First-principles data

compound & symmetry & system & theory & remark & result \\
\hline
ScMnAsO & P4/nmm, #129 & +1% biaxial strain in the (001) plane, other dimensions held & HSE06 & - & frequency of the lowest Γ-point optical mode (negative values denote imaginary frequencies) -25.40 1/cm \\
LiAgZnSiSe4 & I-4, #82 & - & PBEsol & - & frequency of the lowest Γ-point optical mode (negative values denote imaginary frequencies) 47.34 1/cm \\
Lu2IrNi3 & R-3m, #166 & on the lattice of Sc2IrNi3 & PBEsol & - & frequency of the lowest Γ-point optical mode (negative values denote imaginary frequencies) 99.51 1/cm \\
BeZnGe2As4 & I-4, #82 & +6.75% shear strain between [100] and [001] & HSE06 & - & frequency of the lowest Γ-point optical mode (negative values denote imaginary frequencies) 89.09 1/cm \\
FeO & P4_2/mmc, #131 & - & PBEsol & not the ground state & frequency of the lowest Γ-point optical mode (negative values denote imaginary frequencies) 172.9 1/cm \\
LuGaF6 & R-3, #148 & - & WC & - & frequency of the lowest Γ-point optical mode (negative values denote imaginary frequencies) 101.1 1/cm \\
Hf3Zn2In & P4/mmm, #123 & -0.5% uniaxial strain along [001] & r²SCAN & - & frequency of the lowest Γ-point optical mode (negative values denote imaginary frequencies) 63.97 1/cm \\
MgZnSe2 & Pmc2_1, #26 & - & r²SCAN & - & frequency of the lowest Γ-point optical mode (negative values denote imaginary frequencies) 51.58 1/cm; average κL at 300 K 12.63 W/(m·K); Tr(κL)/3 at 300 K with zero isotopic mass variance 13.34 W/(m·K) \\
Rb2NaInI4 & P2/m, #10 & - & r²SCAN & - & frequency of the lowest Γ-point optical mode (negative values denote imaginary frequencies) 23.85 1/cm; average ε∞ 3.401; mean long-wavelength refractive index 1.844 \\
AgTi4 & I4/mmm, #139 & +4.5% shear strain between [100] and [001] & r²SCAN & - & frequency of the lowest Γ-point optical mode (negative values denote imaginary frequencies) 93.43 1/cm \\
BaAg2SnO4 & I222, #23 & - & HISS & - & frequency of the lowest Γ-point optical mode (negative values denote imaginary frequencies) 44.95 1/cm \\
Ti4TaV3Mn2 & Amm2, #38 & - & r²SCAN & - & frequency of the lowest Γ-point optical mode (negative values denote imaginary frequencies) 84.72 1/cm \\
HfRh2Zn & I4/mmm, #139 & on the lattice of TaRh2Zn & PET-OMat-S (machine-learned potential) & - & frequency of the lowest Γ-point optical mode (negative values denote imaginary frequencies) 138.9 1/cm \\
HfSiGe2O8 & Cmm2 & - & PET-MAD-S 1.6 (machine-learned potential) & - & frequency of the lowest Γ-point optical mode (negative values denote imaginary frequencies) 104.9 1/cm; average κL at 300 K 14.00 W/(m·K); Tr(κL)/3 at 300 K with zero isotopic mass variance 14.24 W/(m·K) \\
Cs4TlBr5 & I4, #79 & +1% biaxial strain in the (001) plane, other dimensions held & r²SCAN & - & frequency of the lowest Γ-point optical mode (negative values denote imaginary frequencies) 28.69 1/cm; average ε∞ 2.679; mean long-wavelength refractive index 1.637; Δn (ne − no) 0.001 \\
Zn3In2O6 & R3m & -1.5% biaxial strain in the (0001) plane & PET-OMAD-S (machine-learned potential) & - & frequency of the lowest Γ-point optical mode (negative values denote imaginary frequencies) 50.67 1/cm \\
Ga5As4Sb & R3m & - & PET-OMAD-S (machine-learned potential) & - & frequency of the lowest Γ-point optical mode (negative values denote imaginary frequencies) 37.00 1/cm \\
Cs2MgTiTe4 & I-42m, #121 & - & PBEsol & - & frequency of the lowest Γ-point optical mode (negative values denote imaginary frequencies) 40.80 1/cm; average ε∞ 6.405; mean long-wavelength refractive index 2.531 \\
NiSiO3 & R3c, #161 & - & r²SCAN & - & frequency of the lowest Γ-point optical mode (negative values denote imaginary frequencies) 234.0 1/cm \\
Ga5N2P3 & Imm2 & - & PBEsol & - & frequency of the lowest Γ-point optical mode (negative values denote imaginary frequencies) 81.97 1/cm \\
LaNi2Ge2 & I4/mmm, #139 & - & HSE06 & - & frequency of the lowest Γ-point optical mode (negative values denote imaginary frequencies) 31.82 1/cm \\
Sr4NiAu & P4/mmm, #123 & - & MACE-MPA-0 (machine-learned potential) & - & frequency of the lowest Γ-point optical mode (negative values denote imaginary frequencies) 15.78 1/cm \\
Pt2Al3 & I4/mmm, #139 & on the lattice of Ru2Al3 & r²SCAN & - & frequency of the lowest Γ-point optical mode (negative values denote imaginary frequencies) 80.75 1/cm \\
BeZn2Te3 & P3m1, #156 & at 0.5 GPa & PET-MAD-S 1.6+D3(BJ) (machine-learned potential) & - & frequency of the lowest Γ-point optical mode (negative values denote imaginary frequencies) 43.52 1/cm \\